At the DFT-PBEsol level, the (11-20) surface of LuCuS2 (space group P3m1) (5.7 Å film) shows an E_vac − E_VBM of 4.7 eV.
According to DFT (r2SCAN), GaAlBi2 (space group P3m1) (under +2% of biaxial strain in the (0001) plane) has a DOS near E_F (about ±0.4 eV) of 0.055 states/eV per atom.
At the DFT-PBEsol level, the (001) surface of CrGeTe2 (space group Pnnm) (8.1 Å film) shows a net spin moment of 1.0 μB per atom.
At the PET-MAD-S 1.6+D3(BJ) (machine-learned potential) level, Hf2TiSnS8 (space group Cm) shows a heat of formation of -1.5 eV per atom.
At the DFT-PBEsol level, Ag5AuInSn (space group I212121) (remark: doubtful) shows a DOS near E_F (about ±0.4 eV) of 0.311 states/eV per atom.
At the DFT-PBE level, Sn incorporated on the Al sublattice (Sn_Al) (site 1 of 5) in Al5PAs4 (space group Cm) (1 in 15) shows an a of 7.010 Å, a lattice parameter b of 4.051 Å, a cell parameter along the c axis of 16.69 Å, an avg. dopant–NN distance (4 neighbors) of 2.696 Å and a volume change per atom of 2.160 %.
According to TPSS, the (110) surface of SnGeSeTe (space group P4mm) (5.9 Å film) has an E_vac − E_VBM of 4.1 eV.
At the DFT-PBEsol level, the (11-20) surface of Nb2SC MAX phase (space group P63/mmc) (8.2 Å film) shows a surface energy σ of 2.2 J/m².